First-principles data

crystal	symmetry	theory	number of electrons in occupied 5p states per Ba atom	occupied Ba 5p band centre relative to E_F [eV]	number of electrons in occupied 5s states per In atom	occupied In 5s band centre relative to E_F [eV]	number of electrons in occupied 5p states per In atom	occupied In 5p band centre relative to E_F [eV]
orthorhombic Ba2InO	No. 63	r2SCAN+rVV10	5.9	-14.15	1.5	-5.12	2.5	-1.28